First-principles data

B$_{5}$Al$_{3}$PSb$_{7}$ in Pmm2, no. 25 by r2SCAN → N(E) within ~0.4 eV of E$_{F}$ 0.059 states/eV per atom
C$_{6}$H$_{8}$Cl$_{2}$N$_{2}$Ni in P2/c, no. 13, 4.5 GPa by r2SCAN+rVV10 → theoretical band gap 1.03 eV
Cd2TeSO8 in P-4m2 by SOGGA → volume per atom 27.1 Å^3/atom
yttrium scandium indium phosphide YSc$_{2}$InP in P4/mmm, no. 123 by SevenNet-0 (machine-learned potential) → Hill shear modulus 21.42 GPa, isotropic Young's modulus in the Voigt–Reuss–Hill (VRH) scheme 58.46 GPa, stiffness matrix element C11 152.0 GPa, stiffness matrix element C12 32.12 GPa, stiffness matrix element C13 25.57 GPa, stiffness matrix element C33 176.6 GPa
Ca-Pt-Ag compound Ca$_{4}$PtAg in C2/c, no. 15, biaxial ε$_{∥}$ = +1.6%, (001) plane by PBEsol → N(E) within ~0.4 eV of E$_{F}$ 0.650 states/eV per atom, E$_{strain}$ 2.304 meV/atom, ⟨σ$_{∥}$⟩ (tension positive) 0.921 GPa
calcium hafnium titanium oxide Ca$_{3}$HfTiO$_{7}$ in I4mm, no. 107, 12 GPa by SevenNet-l3i5 (machine-learned potential) → volume per atom 12.4 Å^3/atom
vanadium niobium carbide V$_{2}$Nb$_{2}$C$_{3}$ in C2/m, no. 12 by GAM → N(E) within ~0.2 eV of E$_{F}$ 0.478 states/eV per atom
Ge2Ga2S5 in P-3m1, -2.4% biaxial strain in the (0001) plane by TASK → N(E) within ~0.2 eV of E$_{F}$ 0.109 states/eV per atom
MgCd$_{3}$Se$_{3}$Te in P3m1, no. 156 by HLE16 → hole eff. mass (directional harmonic avg.) 0.502 m0
LaRuGe3 in I4mm by optB88-vdW → volume per atom 20.6 Å^3/atom
C12H6Te6 in C2/c by rVV10 (remark: doubtful) → effective mass of electrons 1.35 m0
cobalt platinum bromide CoPtBr$_{6}$ in C2/m, no. 12, magnetic moments reversed on every other (010) plane by B1WC → theoretical band gap 2.23 eV